First-principles data

| Crystal | Case | Functional | Remark | Result |
|---|---|---|---|---|
| amorphous ternary oxide containing indium and zinc in a mole ratio of 1 to 1 | O atom (bonded to 2 In and 2 Zn; 3.32 Å from the defect) at interstitial H (charge -1; as a hydroxyl; nearest metals Zn at 2.4 Å, Zn at 2.4 Å, Zn at 2.5 Å, In at 2.7 Å and In at 3.0 Å) | DFT-r2SCAN | such values missed their lab check; a learned potential made the glass; it may ionize in a larger cell; metals trap two of the electrons, and in HSE06 such forms are almost never as stable as charge +1 | quadrupole coupling C_Q of ¹⁷O 3.13 MHz; field-gradient asymmetry η 0.54 |
| a-In–Ga–Zn–O with cation ratio In:Ga:Zn = 1:1:4 | O atom (bonded to 1 Ga and 3 Zn; 2.89 Å from the defect) at interstitial H (charge -1; as a hydroxyl; nearest metals Zn at 2.4 Å, Zn at 2.6 Å, Zn at 2.6 Å, Ga at 2.7 Å and In at 2.7 Å) | LAK on r2SCAN geometries | such values missed their lab check; a learned potential made the glass; the structure isn't a minimum in HSE06; it may ionize in a larger cell; metals trap two of the electrons, and in HSE06 such forms are almost never as stable as charge +1 | quadrupole coupling C_Q of ¹⁷O 2.40 MHz |
| amorphous InGaZnO$_4$ generated with a cooling rate of 270 K/ps | O atom (bonded to 2 Ga and 2 Zn at 1.85 to 2.08 Å), defect-free, quenched sample 8 | DFT-r2SCAN | such values missed their lab check; a learned potential made the glass | quadrupole coupling C_Q of ¹⁷O -2.94 MHz; field-gradient asymmetry η 0.65 |
| amorphous In-Ga-Zn oxide (In:Ga:Zn = 2:1:1) | O atom (bonded to 3 In and 1 Zn at 2.05 to 2.29 Å), defect-free, quenched sample 3 | HSE06 on r2SCAN geometries | such values missed their lab check; a learned potential made the glass | quadrupole coupling C_Q of ¹⁷O -2.95 MHz |
| amorphous Ga2O3 | O atom (bonded to 3 Ga; 2.96 Å from the defect) at interstitial H (charge -1; as H on metal; nearest metals Ga at 1.6 Å, Ga at 2.2 Å, Ga at 2.5 Å, Ga at 2.6 Å and Ga at 3.2 Å) | DFT-r2SCAN | such values missed their lab check; a learned potential made the glass; usually not the lowest form at this charge; includes a lasting rearrangement of the glass | quadrupole coupling C_Q of ¹⁷O -5.00 MHz; field-gradient asymmetry η 0.89 |
| amorphous In-Ga-Zn oxide (In:Ga:Zn = 2:1:2) | O atom (bonded to 2 In and 2 Zn; 2.93 Å from the defect) at interstitial H (charge +1; as a hydroxyl; nearest metals In at 2.5 Å, In at 2.7 Å, In at 2.8 Å, Zn at 2.8 Å and In at 2.9 Å) | LAK on r2SCAN geometries | such values missed their lab check; a learned potential made the glass; includes a lasting rearrangement of the glass; the sign means little, as η is near 1 | quadrupole coupling C_Q of ¹⁷O 2.89 MHz |
| amorphous In-Zn oxide (In:Zn = 1:3) | O atom (bonded to 2 In and 2 Zn; 2.89 Å from the defect) at an O vacancy (charge 0; the missing O was bonded to 1 In and 3 Zn; nearest metals Zn at 1.7 Å, Zn at 1.8 Å, In at 2.0 Å, Zn at 2.4 Å and In at 3.3 Å) | HSE06 on r2SCAN geometries | such values missed their lab check; a learned potential made the glass | quadrupole coupling C_Q of ¹⁷O -1.88 MHz |
| a-In–Ga–Zn–O with cation ratio In:Ga:Zn = 3:1:2 | O atom (bonded to 1 In, 1 Ga and 1 Zn at 1.89 to 2.10 Å) (the lower in coupling of 2 such), defect-free, quenched sample 5 | LAK on r2SCAN geometries | such values missed their lab check; a learned potential made the glass | quadrupole coupling C_Q of ¹⁷O -3.95 MHz |
| amorphous ternary oxide containing indium and gallium in a mole ratio of 1 to 1 | O atom (bonded to 2 In and 1 Ga; 3.64 Å from the defect) at an O vacancy holding one H (charge -1; as H on metal; the missing O was bonded to 3 In and 1 Ga; nearest metals Ga at 1.7 Å, In at 1.8 Å, In at 2.5 Å, Ga at 3.6 Å and Ga at 3.7 Å) | LAK on r2SCAN geometries | such values missed their lab check; a learned potential made the glass; metals trap two of the electrons, and in HSE06 such forms are almost never as stable as charge +1 | quadrupole coupling C_Q of ¹⁷O 4.68 MHz |
| amorphous In-Ga-Zn oxide (In:Ga:Zn = 2:2:1) | O atom (bonded to 1 In, 1 Ga and 1 Zn at 1.84 to 2.14 Å), defect-free, quenched sample 5 | r2SCAN with semicore states | such values missed their lab check; a learned potential made the glass | quadrupole coupling C_Q of ¹⁷O 3.96 MHz |
| amorphous In-Ga-Zn oxide (In:Ga:Zn = 5:1:3) | O atom (bonded to 2 In and 2 Zn; 2.73 Å from the defect) at an O vacancy holding one H (charge +1; as H on metal; the missing O was bonded to 2 In and 2 Zn; nearest metals Zn at 1.7 Å, In at 2.5 Å, In at 2.7 Å, Zn at 2.8 Å and Ga at 3.1 Å) | LAK on r2SCAN geometries | such values missed their lab check; a learned potential made the glass; includes a lasting rearrangement of the glass | quadrupole coupling C_Q of ¹⁷O -1.45 MHz |
| a-In–Ga–Zn–O with cation ratio In:Ga:Zn = 1:1:2 | O atom (bonded to 2 Ga and 1 Zn; 2.99 Å from the defect) at interstitial H (charge +1; as a hydroxyl; nearest metals Zn at 2.3 Å, Ga at 2.4 Å, Ga at 2.7 Å, Zn at 2.9 Å and Zn at 3.1 Å) | HSE06 on r2SCAN geometries | such values missed their lab check; a learned potential made the glass; includes a lasting rearrangement of the glass | quadrupole coupling C_Q of ¹⁷O 4.97 MHz |
| amorphous ternary oxide containing indium and zinc in a mole ratio of 2 to 1 | O atom (bonded to 2 In and 2 Zn; 3.73 Å from the defect) at interstitial H (charge +1; as a hydroxyl; nearest metals Zn at 2.3 Å, In at 2.6 Å, In at 2.6 Å, Zn at 2.6 Å and In at 2.9 Å) | DFT-r2SCAN | such values missed their lab check; a learned potential made the glass | quadrupole coupling C_Q of ¹⁷O -3.05 MHz; field-gradient asymmetry η 0.79 |
| a-In–Ga–Zn–O with cation ratio In:Ga:Zn = 2:3:1 | O atom (of a hydroxyl; neighbours In at 2.14 Å (which has 5 O), In at 2.31 Å (6 O), In at 2.38 Å (6 O); H at 0.977 Å; 0.98 Å from the defect) at an O vacancy holding two H (charge +2; as one H on metal and a hydroxyl; the missing O was bonded to 2 In, 1 Ga and 1 Zn; nearest metals Ga at 1.8 Å, In at 2.2 Å, Zn at 2.5 Å, In at 2.5 Å and In at 3.6 Å) | DFT-r2SCAN | such values missed their lab check; a learned potential made the glass; the sign means little, as η is near 1 | quadrupole coupling C_Q of ¹⁷O -5.57 MHz; field-gradient asymmetry η 0.98 |
| amorphous In-Ga-Zn oxide (In:Ga:Zn = 4:2:3) | O atom (bonded to 1 In and 2 Ga at 1.91 to 2.14 Å), defect-free, quenched sample 5 | r2SCAN with semicore states | such values missed their lab check; a learned potential made the glass | quadrupole coupling C_Q of ¹⁷O 3.81 MHz |
| amorphous Ga-Zn oxide (Ga:Zn = 5:1) | O atom (bonded to 3 Ga; 3.37 Å from the defect) at an O vacancy holding two H (charge 0; as two H on metals; the missing O was bonded to 2 Ga and 2 Zn; nearest metals Zn at 1.8 Å, Ga at 2.0 Å, Ga at 2.1 Å, Zn at 2.3 Å and Ga at 3.3 Å) | LAK on r2SCAN geometries | such values missed their lab check; a learned potential made the glass | quadrupole coupling C_Q of ¹⁷O 5.44 MHz |
| a-In–Ga–Zn–O with cation ratio In:Ga:Zn = 1:3:6 | O atom (bonded to 1 In and 3 Zn at 2.01 to 2.33 Å), defect-free, quenched sample 4 | LAK on r2SCAN geometries | such values missed their lab check; a learned potential made the glass | quadrupole coupling C_Q of ¹⁷O 3.98 MHz |
| a-In–Ga–Zn–O with cation ratio In:Ga:Zn = 4:1:1 | O atom (bonded to 2 In and 1 Ga at 1.99 to 2.12 Å), defect-free, quenched sample 1 | HSE06 on r2SCAN geometries | such values missed their lab check; a learned potential made the glass | quadrupole coupling C_Q of ¹⁷O 4.09 MHz |
| amorphous In-Ga-Zn oxide (In:Ga:Zn = 3:2:1) | O atom (bonded to 2 In and 1 Ga at 1.87 to 2.21 Å), defect-free, quenched sample 2 | HSE06 on r2SCAN geometries | such values missed their lab check; a learned potential made the glass | quadrupole coupling C_Q of ¹⁷O 4.03 MHz |
| In$_2$O$_3$ with an amorphous structure | O atom (bonded to 3 In; 2.47 Å from the defect) at an O vacancy (charge 0; the missing O was bonded to 4 In; nearest metals In at 1.6 Å, In at 1.8 Å, In at 2.2 Å, In at 2.5 Å and In at 3.6 Å) | DFT-r2SCAN | such values missed their lab check; a learned potential made the glass | quadrupole coupling C_Q of ¹⁷O 6.06 MHz; field-gradient asymmetry η 0.18 |
| amorphous ternary oxide containing indium and gallium in a mole ratio of 2 to 1 | O atom (bonded to 4 In; to 3 In without the defect; 2.80 Å from the defect) at interstitial H (charge -1; as a hydroxyl; nearest metals Ga at 2.4 Å, In at 2.5 Å, Ga at 2.6 Å, In at 2.6 Å and In at 2.7 Å) | DFT-r2SCAN | such values missed their lab check; a learned potential made the glass; metals trap two of the electrons, and in HSE06 such forms are almost never as stable as charge +1 | quadrupole coupling C_Q of ¹⁷O -2.51 MHz; field-gradient asymmetry η 0.53 |
| amorphous ternary oxide containing gallium and zinc in a mole ratio of 1 to 5 | O atom (bonded to 1 Ga and 3 Zn; 3.86 Å from the defect) at interstitial H (charge +1; as a hydroxyl; nearest metals Zn at 2.4 Å, Zn at 2.4 Å, Zn at 2.6 Å, Zn at 2.8 Å and Zn at 2.8 Å) | LAK on r2SCAN geometries | such values missed their lab check; a learned potential made the glass; includes a lasting rearrangement of the glass | quadrupole coupling C_Q of ¹⁷O 2.49 MHz |
| amorphous ternary oxide containing indium and zinc in a mole ratio of 1 to 5 | O atom (bonded to 2 In and 2 Zn; 3.66 Å from the defect) at interstitial H (charge -1; as a hydroxyl; nearest metals Zn at 2.4 Å, Zn at 2.5 Å, In at 2.6 Å, Zn at 2.7 Å and In at 2.9 Å) | HSE06 on r2SCAN geometries | such values missed their lab check; a learned potential made the glass; it may ionize in a larger cell; metals trap two of the electrons, and in HSE06 such forms are almost never as stable as charge +1 | quadrupole coupling C_Q of ¹⁷O 2.69 MHz |
| a-In–Ga–Zn–O with cation ratio In:Ga:Zn = 5:1:6 | O atom (bonded to 1 In and 2 Zn; 2.84 Å from the defect) at an O vacancy (charge 0; the missing O was bonded to 4 In; nearest metals In at 1.5 Å, In at 2.1 Å, In at 2.2 Å, In at 2.6 Å and Zn at 3.7 Å) | LAK on r2SCAN geometries | such values missed their lab check; a learned potential made the glass | quadrupole coupling C_Q of ¹⁷O -5.38 MHz |
| a-In–Ga–Zn–O with cation ratio In:Ga:Zn = 1:3:2 | O atom (neighbours Zn at 1.93 Å (which has 4 O), Ga at 2.03 Å (5 O), In at 2.16 Å (6 O); 3.89 Å from the defect) at an O vacancy holding one H (charge -1; as H on metal; the missing O was bonded to 1 In, 1 Ga and 1 Zn; nearest metals Zn at 1.8 Å, In at 2.3 Å, Ga at 2.8 Å, Zn at 3.2 Å and Ga at 3.5 Å) | DFT-r2SCAN | such values missed their lab check; a learned potential made the glass; metals trap two of the electrons, and in HSE06 such forms are almost never as stable as charge +1; includes a lasting rearrangement of the glass; the sign means little, as η is near 1 | quadrupole coupling C_Q of ¹⁷O 4.24 MHz; field-gradient asymmetry η 0.93 |
| amorphous ternary oxide containing indium and zinc in a mole ratio of 1 to 2 | O atom (neighbours Zn at 2.04 Å (which has 4 O), In at 2.06 Å (4 O), In at 2.13 Å (4 O); 1.87 Å from the defect) at an O vacancy (charge +2; the missing O was bonded to 4 In; nearest metals In at 2.1 Å, In at 2.2 Å, In at 2.4 Å, In at 2.8 Å and Zn at 3.0 Å) | LAK on r2SCAN geometries | such values missed their lab check; a learned potential made the glass; includes a lasting rearrangement of the glass | quadrupole coupling C_Q of ¹⁷O 2.86 MHz; field-gradient asymmetry η 0.52 |
| a-In–Ga–Zn–O with cation ratio In:Ga:Zn = 10:1:1 | O atom (bonded to 2 Ga and 1 Zn; 2.87 Å from the defect) at interstitial H (charge +1; as a hydroxyl; nearest metals Zn at 2.4 Å, In at 2.6 Å, Ga at 2.6 Å, In at 2.7 Å and In at 2.8 Å) | LAK on r2SCAN geometries | such values missed their lab check; a learned potential made the glass | quadrupole coupling C_Q of ¹⁷O 4.13 MHz |
| a-In–Ga–Zn–O with cation ratio In:Ga:Zn = 1:2:1 | O atom (bonded to 3 Ga at 1.85 to 1.91 Å), defect-free, quenched sample 1 | LAK on r2SCAN geometries | such values missed their lab check; a learned potential made the glass | quadrupole coupling C_Q of ¹⁷O 4.12 MHz |
| amorphous ternary oxide containing indium and zinc in a mole ratio of 5 to 1 | O atom (bonded to 4 In; 2.85 Å from the defect) at an O vacancy (charge 0; the missing O was bonded to 3 In and 1 Zn; nearest metals In at 1.8 Å, Zn at 2.4 Å, In at 2.6 Å, In at 2.7 Å and In at 3.0 Å) | HSE06 on r2SCAN geometries | such values missed their lab check; a learned potential made the glass; it may ionize in a larger cell | quadrupole coupling C_Q of ¹⁷O -0.73 MHz |